Calculated properties

[r2SCAN+rVV10] amorphous SiO₂ with 4.1 OH/nm², reaction O-[C3H9Si]* + HfCp(OMe)3 → O-Hf(C5H5)(OMe)2* + [C3H9Si]OMe (HfCp(OMe)3 = (cyclopentadienyl)trimethoxohafnium) at a full inhibitor layer of (dimethylamino)trimethylsilane (bound by SiMe3(NMe2) + H* → SiC3H9* + C2H7N; 2.8 per nm²), supercell area of 1.45 nm² (remark: one patch of a glass that a learned potential made; the slab has a lower form): d_short(Si-O) of the reacting pairs at the TS = 1.97 angstrom, d_long(Si-O) of the reacting pairs at the TS = 2.02 angstrom, d_short(Hf-O) of the reacting pairs at the TS = 2.10 angstrom, d_long(Hf-O) of the reacting pairs at the TS = 2.23 angstrom
[DFT-r2SCAN] an extra Ba atom in organosilicate glass (SiCOH) with CH2 as a quarter of its bridges, Fermi level at mid-gap (remark: not checked against measurements; the glass is a bond-switching model): lowest-energy charge state = 2 e